{"formula": "a-SiO2 with a surface OH coverage of 4.1 per nm²", "case": "reaction O-H* + MoOF4 → O-MoOF3* + HF at a full inhibitor layer of bis(dimethylamino)dimethylsilane (bound by SiMe2(NMe2)2 + H* → SiC4H12N* + C2H7N; 2.1 per nm²), 1.45 nm² periodic slab, gas held at 10 Pa", "xc": "transition-state theory on HSE06-D3(BJ)//r2SCAN+rVV10", "remark": "not checked against measurements; one patch of a glass that a learned potential made; the slab has a lower form; with estimated vibrations", "log10 of the site-normalized net reaction rate in s⁻¹ at 250 °C, with competing channels neglected": -3.7, "log10 of the site-normalized net reaction rate in s⁻¹ at 400 °C, with competing channels neglected": -3.1, "log10 of the site-normalized net reaction rate in s⁻¹ at 550 °C, with competing channels neglected": -2.7}
{"formula": "a free-standing (001) film of 6 cation layers cut from polar orthorhombic (Pca21) Hf0.5Zr0.5O2", "case": "polar axis c, Hf and Zr in alternate planes, with 1 × (NH2⁻ added on the positive face and H⁺ added on the negative face) per 26 Å² cell", "xc": "LDA on r2SCAN+rVV10 geometries", "remark": "not checked against measurements", "surface energy per unit area (mean of both faces, relative to the crystal and free NH3 at 0 K) [J/m²]": 1.48, "E_rel w.r.t. monoclinic P21/c bulk and NH3(g) at 0 K [meV per cation]": 449.7, "parent-crystal ΔE vs. bulk monoclinic (P21/c) [meV per cation]": 43.9}
{"formula": "WSe2 monolayer covered by a parallel-oriented MoSe2 monolayer in AbA CaC registry", "case": "stacking written from the bottom layer up, anion sites capitalized, lattice mismatch fully accommodated by strain, field-effect doping with two symmetric gates, 300 K electronic temperature, no relaxation upon doping", "xc": "rev-vdW-DF2 with spin-orbit coupling", "remark": "not checked against measurements", "Fel − Fel(AbA BcB) at 3×10¹³ holes per cm² [meV per unit cell]": 0.39, "Fel − Fel(AbA BcB) at 1×10¹³ holes per cm² [meV per unit cell]": 0.90, "Fel − Fel(AbA BcB) at 0.3×10¹³ holes per cm² [meV per unit cell]": 1.24, "electronic free energy relative to AbA BcB stacking with no carriers [meV per unit cell]": 1.41, "electronic free energy relative to AbA BcB stacking at an electron density of 0.3×10¹³ cm⁻² [meV per unit cell]": 1.35, "electronic free energy relative to AbA BcB stacking at an electron density of 1×10¹³ cm⁻² [meV per unit cell]": 1.23}
{"formula": "BMe3 adsorbed on Ru(0001), with a full layer of H in fcc hollows", "case": "coverage 0.99 per nm², intact", "xc": "vdW-DF2", "remark": "not checked against measurements", "adsorption energy (negative if bound) [eV]": -0.36}
{"formula": "Au", "sg": "Fm-3m", "case": "Sn on Au's site", "xc": "r2SCAN", "remark": "the same calculation in PBEsol missed its lab check", "Ω_rel [Å3]": 4.9, "formation energy sensitivity to equibiaxial tensile strain in the (111) plane, ∂E_form/∂ε [meV/%]": -26, "strain derivative of the defect formation energy under uniaxial tension along [100] [meV/%]": -3}
{"formula": "CsCl-type ScRu", "case": "DFT-r2SCAN optimised crystal structure", "xc": "r2SCAN", "specific Sharvin conductance, (001) plane [×10¹⁵ S/m²]": 1.03, "specific Sharvin conductance, (110) plane [×10¹⁵ S/m²]": 1.17, "specific Sharvin conductance, (111) plane [×10¹⁵ S/m²]": 1.22}
{"formula": "substitutional N on the O site in amorphous In-Ga-O (In:Ga = 1:1)", "case": "on a threefold-coordinated O site with Ga (1.90, 1.92 Å) and In (2.24 Å) neighbors in the pristine host", "xc": "HSE06", "remark": "a learned potential made the glass; not checked against measurements, and a related check on crystals missed; a single hole may be bound too weakly; one site in one model; may include the glass's own relaxation; includes a lasting rearrangement of the glass", "effective U parameter (correlation energy) [eV]": -0.38}
{"formula": "gas-phase dissociative ionization e⁻ + MoO(NMe2) → Mo(NMe2) + O⁺ + 2 e⁻", "xc": "r2SCAN-D4//ωB97X-D3(BJ)", "remark": "not checked against measurements", "thermodynamic threshold energy at 0 K [eV]": 20.46}
{"formula": "hafnon (hafnium orthosilicate)", "case": "Al-on-Si substitution (Al_Si), net charge -1 e", "xc": "r2SCAN", "remark": "such values missed their lab check, which had only other elements; the frozen core may make Hf's shifts 10 to 20% too large", "Hf 4f core-electron binding energy shift ΔCEBE referenced to defect-free bulk (initial-state model, mean of 2 atoms at a distance of 3.0 Å from the defect centre) [eV]": -0.52, "Hf 4f core-electron binding energy shift ΔCEBE referenced to defect-free bulk (initial-state model, mean of 2 atoms at a distance of 3.6 Å from the defect centre) [eV]": -0.49}
{"formula": "bare copper(111)", "case": "TaCl5 adsorbed on a full inhibitor layer of aniline (bound by aniline → C6H6N* + ½ H2; 5.4 per nm²), supercell area of 1.48 nm²", "xc": "rev-vdW-DF2//r2SCAN+rVV10", "remark": "not checked against measurements", "molecular ΔE_ads (negative for binding) [eV]": -0.36}
{"formula": "amorphous InGaZnO4 with 6.9 OH per nm²", "case": "etch step *In + *OH + HCl(g) → *In-Cl + H2O(g) (HCl turning OH into H2O, with its Cl going to In), 1.16 nm² cell", "xc": "ωB97M-V//r2SCAN+rVV10", "remark": "not checked against measurements; no saddle was found; one patch of a glass that a learned potential made; the barrier from the intact adsorbed state is unknown; the surface is metastable, as it has a lower form", "Ea,overall (largest rise from any state to a later one, incl. desorption) [eV]": 0.40}
{"formula": "a-HfO2 with a surface OH coverage of 6.7 per nm²", "case": "reaction [C5H7O2]* + HfI4 → I* + [C5H7O2]HfI3* at a full inhibitor layer of acetylacetone (enol) (bound by Hacac + OH* → C5H7O2* + H2O; 3.3 per nm²), less one molecule per cell,, supercell area of 1.19 nm²", "xc": "optB88-vdW//r2SCAN+rVV10", "remark": "not checked against measurements; one patch of a glass that a learned potential made", "energy of the adsorbed products relative to the separated reactants [eV]": 0.04}
{"formula": "zincblende aluminium phosphide", "sg": "F-43m, no. 216", "case": "interstitial Ni (Ni_i), Δμi = 0 for all elements, relative to the elemental phases", "xc": "r2SCAN with HSE06 band edges", "remark": "a lower state may be missing; not checked against measurements", "defect formation energy at mid-gap [eV]": 0.95, "ground-state defect charge for EF − EV = Eg/2 [e]": 0.00}
{"formula": "Si DB backed by three C atoms near the 4H-SiC(1-100)/SiO2 interface", "case": "0.2 Å into the 4H-SiC from interface 1, total charge 0, reaction: Si• + H2 → Si-H + H", "xc": "RPBE", "remark": "one path at one site in one model; the end was held apart, and is no minimum; the same calculation in HSE06 missed its lab check", "final-state energy relative to the isolated neutral dangling bond and gas-phase H2 [eV]": 1.32}
{"formula": "substitutional Cl on one Si site 1.9 Å below the Si-terminated PtSi(011) surface", "case": "crystal axes b, a, c in order of increasing length", "xc": "r2SCAN+rVV10 on rescaled rev-vdW-DF2 geometries", "remark": "the same calculation in rev-vdW-DF2 missed its lab check on pure metals; metastable, as a structure with a displaced host atom lies over 1 eV lower", "Cl_Si defect formation energy with chemical potentials fixed by gas-phase HCl minus ½ H2 for Cl and the elemental solid for Si [eV]": 3.58, "impurity segregation energy, E(this site) − E(same site type 5.1 Å deep) [eV]": 0.38}
{"formula": "gas-phase dissociative electron attachment e⁻ + Zr(MeCp)(OMe) → Zr(MeCp)⁻ + OCH3", "xc": "B2GP-PLYP-D3(BJ)//ωB97X-D3(BJ)", "remark": "not checked against measurements", "thermodynamic threshold energy at 0 K [eV]": 4.73}